DFT results

Compound & Symmetry & System & Functional & Remark & Result \\
\hline
AsO₃Sb & P2₁/c, monoclinic & - & Meep, on r2SCAN+rVV10 with the gap of HSE06 & - & wire-grid extinction ratio at 193 nm 48.1 dB; wire-grid transmittance at 193 nm 27 % \\
Hf₅N₄ & P-3m1, trigonal & gap: HSE06, wavelength: 193, period: 100, width: 30, height: 150 & an index that was given by hand & with an index that was given by hand & wire-grid extinction ratio at 193 nm 45.6 dB; wire-grid transmittance at 193 nm 28 %; film's refractive index n at 193 nm 2.16; film's extinction coefficient k at 193 nm 1.16 \\
MnNi₂S₃ & P6₃/mmc, hexagonal & gap: own, wavelength: 193, period: 100, width: 30, height: 150 & Meep, on r2SCAN & - & wire-grid extinction ratio at 193 nm 30.8 dB; wire-grid transmittance at 193 nm 27 % \\
Na2Mo2O7 & Cmce & - & Meep, on r2SCAN with the gap of HSE06 & - & wire-grid extinction ratio at 193 nm 34.3 dB; wire-grid transmittance at 193 nm 26 % \\
CuPt2O4 & I41/a & - & Meep, on r2SCAN+U & - & wire-grid extinction ratio at 193 nm 19.9 dB; wire-grid transmittance at 193 nm 28 % \\
AsBr₂Y₂ & R-3m, rhombohedral & - & Meep, on r2SCAN & - & wire-grid extinction ratio at 193 nm 32.3 dB; wire-grid transmittance at 193 nm 28 % \\
CsO₆SbTi₂ & P-1, triclinic & - & Meep, on r2SCAN with the gap of HSE06 & - & wire-grid extinction ratio at 193 nm 37.1 dB; wire-grid transmittance at 193 nm 29 % \\
Sb3AsO6 & Pc & - & Meep, on r2SCAN+rVV10 with the gap of HSE06 & - & wire-grid extinction ratio at 193 nm 38.8 dB; wire-grid transmittance at 193 nm 25 % \\